With PBEsol at r²SCAN's lattice, we obtain for the Se-O pair (Se$_{Si}$–O$_{i}$) in elemental silicon-I (Cs geometry, charge q = 0) a mean distance from O to 2 Si neighbours (for the defect's O, 64-site cell, one k-point) of 1.634 Å.